DFT results

compound & space group & system & method & remark & formation energy [eV/atom] \\
\hline
Co3 Ge1 Nb3 Si2 & P-6 & - & rVV10 & - & -0.5 \\
S2 Se6 Ti1 W3 & Pm & - & PBE+D3(BJ) & - & -0.7 \\
Ge1 Si1 Ti1 & C2/c & - & r²SCAN & doubtful: it includes the strain energy of another functional's geometry & -0.4 \\
Li3 Nb1 S2 Te2 & Cmm2 & - & PET-OMat-S (machine-learned potential) & - & -0.9 \\
FeCoNi2 & R-3m & - & PBEsol & - & 0.0 \\
Cu1 Gd1 Se3 Sr1 & Pnma & - & PBE+U & - & -1.8 \\
B1 Ga1 In4 Sb6 & Cm & - & r²SCAN & - & 0.0 \\
Cu2 Ga1 In1 O4 & P2/m & - & LAK & doubtful: it includes the strain energy of another functional's geometry & -1.6 \\
LiIrAl2 & Fm-3m & - & optB88-vdW & - & -0.8 \\
C1 Mo1 N1 Zr1 & R3m & - & LAK & - & -0.8 \\
In1 N3 Sc1 Y1 & P-3m1 & - & PBEsol & doubtful: it includes the strain energy of another functional's geometry & -1.2 \\
C4 Mo3 Ti1 & C2/m & - & PBEsol & - & -0.2 \\
Al3 B3 N5 P1 & Amm2 & - & PBEsol & doubtful: it includes the strain energy of another functional's geometry & -0.5 \\
Re1 Te4 W1 & P-6m2 & - & optB88-vdW & doubtful: it includes the strain energy of another functional's geometry & 0.2 \\
Mo1 Se8 Sn2 W1 & Imm2 & - & rev-vdW-DF2 & - & -0.2 \\
Cu2 In1 O4 Rb1 & Amm2 & - & PBE & doubtful: it includes the strain energy of another functional's geometry & -0.7 \\
Cs1 Lu2 Rb1 Se4 & P-1 & ordered P-1 structure & SevenNet-l3i5 (machine-learned potential) & - & -1.7 \\
Mo2 Re2 S7 Se1 & P3m1 & - & PBE & doubtful: it includes the strain energy of another functional's geometry & -0.5 \\
Ba1 Ge1 O2 S1 & P4/mmm & - & PBE & doubtful: it includes the strain energy of another functional's geometry & -1.4 \\
Al1 Ga2 O6 Sc1 & Cm & - & MACE-MPA-0 (machine-learned potential) & - & -2.7 \\
BaSrZrHfO6 & F-43m & - & PBEsol & - & -3.4 \\
In4 Ni5 Sn1 & Cm & - & PET-OMat-S (machine-learned potential) & - & 0.0 \\
O6 Sn1 Sr1 Ti2 & P4/mmm & - & MACE-MPA-0 (machine-learned potential) & - & -2.8 \\
Al1 N4 P3 & Imm2 & - & PET-OMat-S (machine-learned potential) & doubtful: it includes the strain energy of another functional's geometry & 0.1 \\